Sc5Sb4S (Immm, #71), under uniaxial strain of -1.6% in the [010] direction
functional: GGA-PBEsol
density of states within about 0.2 eV of the Fermi energy: 0.276 states/eV per atom
elastic strain energy: 3.483 meV per atom
uniaxial stress σ (positive in tension): -3.024 GPa

PtRu2Sc3 (P4/mmm, #123)
functional: r²SCAN
density of states within about 0.2 eV of the Fermi energy: 0.421 states/eV per atom

Cu3Co2Mo3 (R32, #155)
functional: GGA-PBEsol
density of states within about 0.2 eV of the Fermi energy: 0.984 states/eV per atom
G_VRH: 63.24 GPa
Young's modulus (Voigt–Reuss–Hill average): 172.7 GPa
c11: 294.8 GPa
c12: 165.3 GPa
c13: 171.6 GPa

RhCu2Al4 (C2/m)
functional: DFT-LDA
density of states within about 0.2 eV of the Fermi energy: 0.338 states/eV per atom

Mn5Ga (Cmmm)
functional: r²SCAN
remark: doubtful
density of states within about 0.2 eV of the Fermi energy: 0.841 states/eV per atom
spin polarization ratio near the Fermi energy: 24.14 %
maximum local spin moment: 3.105 Bohr magnetons

Ga2IrPtBa (I-4m2, #119)
functional: DFT-LDA
density of states within about 0.2 eV of the Fermi energy: 0.392 states/eV per atom

AuPd3Ta4 (Pm, #6)
functional: AM05
density of states within about 0.2 eV of the Fermi energy: 0.713 states/eV per atom

Cu2LuMg (Fm-3m, #225)
functional: GGA-PBEsol
density of states within about 0.2 eV of the Fermi energy: 0.678 states/eV per atom
Fermi velocity averaged over the Fermi surface: 5.370 10⁵ m/s
G_VRH: 31.73 GPa
Young's modulus (Voigt–Reuss–Hill average): 84.45 GPa
c11: 115.5 GPa
c12: 66.96 GPa

AlIr2Mn2Ti2Ge (P-4m2, #115)
functional: GGA-PBEsol
density of states within about 0.2 eV of the Fermi energy: 0.703 states/eV per atom
spin polarization ratio near the Fermi energy: -48.82 %
maximum local spin moment: 0.409 Bohr magnetons

HfTiSe2Te2 (Cm)
functional: r2SCAN+D3(BJ)
density of states within about 0.2 eV of the Fermi energy: 0.222 states/eV per atom
G_VRH: 20.77 GPa
Young's modulus (Voigt–Reuss–Hill average): 50.72 GPa
isotropic Poisson ratio (VRH): 0.221

IrCu4Ag (P3m1), +3% uniaxial strain along [11-20], other dimensions held
functional: BEEF-vdW
remark: doubtful: the average over energy may be far from the value at the Fermi level itself, and can even change the other way
density of states within about 0.2 eV of the Fermi energy: 0.584 states/eV per atom

Al4Ag3InCo2 (Amm2, #38)
functional: r2SCAN+rVV10
density of states within about 0.2 eV of the Fermi energy: 0.267 states/eV per atom
spin polarization ratio near the Fermi energy: 2.54 %
maximum local spin moment: 0.776 Bohr magnetons